Simulation summary

compound  space group  experimental value  functional  result
Ba2MnPtO6  P-3m1  -  r²SCAN+U  maximum integrated spin magnetization within an atomic sphere 2.59 μB
Cu2Ge  P-62m  -  r2SCAN  reflectance at 450 nm 62 %; reflectance at 550 nm 64 %; reflectance at 633 nm 59 %; reflectance at 650 nm 59 %
calcium palladium germanide (Ca$_{2}$PdGe)  P2$_{1}$/m  -  r2SCAN  hyperbolic bandwidth 0.06 eV; average interband contribution to Im(ε) in the 800–2500 nm range 19
Rh-Pt-In compound RhPtIn$_{2}$  P4/mmm  -  r2SCAN  density of states at the Fermi energy including spin-orbit interaction 0.34 per eV per atom
potassium thallium aluminum bromide (KTlAl$_{2}$Br$_{8}$)  R$\bar{3}$  -  r²SCAN+rVV10  m*$_{DOS}$ (electrons) 8.7 m_e; 300 K effective density of conduction-band states N$_{C}$ 6.4e+20 cm⁻³; energy offset of the second conduction band from the first 0.22 eV; effective mass of holes 8.0 m_e; m$_{h}$* (DOS) 17 m_e; N$_{v}$ at 300 K 1.7e+21 cm⁻³
Rh-Cu-In compound Rh$_{2}$CuIn  Fm$\bar{3}$m  -  r2SCAN  Re ε$_{r}$ at 633 nm wavelength -2.1; imaginary part of the dielectric constant at a wavelength of 633 nm 19
Y-Pt compound Y$_{5}$Pt  C2/m  -  r2SCAN  E$_{form}$ -0.4 eV per atom
ZnIn2Sn  P4/mmm  -  r2SCAN  hyperbolic bandwidth 0.00 eV; average interband contribution to Im(ε) in the 800–2500 nm range 60
Sc-Pt-Sn compound Sc$_{3}$Pt$_{2}$Sn$_{3}$  P$\bar{6}$2m  -  r2SCAN  worst-axis ρ$_{0λ}$ 22.4 ×10⁻¹⁶ Ω m²
DyCu₄Ag  F4̄3m  -  r2SCAN  density of states at the Fermi level 0.55 per eV per atom
Pr-Zn-Ga compound PrZnGa  P6$_{3}$/mmc  -  r2SCAN  volume-normalized absorption cross section of a small nanosphere in water (400–700 nm) 17 μm²/μm³; volume-normalized absorption cross section of a small nanosphere in water (700–1350 nm) 7.2 μm²/μm³
nickel sulfide (NiS$_{2}$)  Pnnm  NiS2 (vaesite, Pa-3): bulk modulus = 109 GPa (isothermal, linear P-V fit to 4 GPa, static compression)  r2SCAN  first-order pressure coefficient of the electronic gap -29.5 meV/GPa; computed band gap volume deformation potential 2.76 eV; computed volume deformation potential of the minimum direct band gap 2.23 eV; d(log moment)/d(log volume) 0.43; bulk modulus 93.5 GPa